Computed values

At the PET-MAD-S 1.6 (machine-learned potential) level, luzonite-type Ga₃InN₄ shows a Vickers hardness (empirical model) of 13.92 GPa, an isotropic aggregate VP of 6.828 km s⁻¹, a transverse sound velocity vt of the polycrystalline aggregate of 3.800 km s⁻¹ and a ΘD (elastic) of 545.0 K.